Simulation summary

Calculations on a Nb$_{Mo}$ center (next to 6 S) in WMo$_{3}$S$_{6}$Te$_{2}$ in P$\bar{6}$m2, No. 187 (1 out of 9) with DFT-LDA yield a calculated energy gap between occupied and unoccupied states of 0.000 eV.